{"formula": "the reaction MoH2(EtCp)2(g) + 2 (CH3)2NNH2(g) → Mo(s) + 2 CH3NCH2(g) + 6 C2H4(g) + 2 HCN(g)", "xc": "CCSD(T) with measured sublimation enthalpies", "ΔHr at 298 K [eV]": 4.25}
{"formula": "reaction Ru(PhEt)(chd)(g) → Ru(s) + 5/6 cyclo[C(CHCH2)CHCHCHCHCH](g) + C6H6(g) + 4/3 CH4(g)", "case": "PhEt: ethylbenzene, chd: 1,3-cyclohexadiene", "xc": "ωB97M(2) with measured sublimation enthalpies", "remark": "the same calculation in ωB97M-V missed its lab check", "ΔHr at 298 K [eV]": -0.43}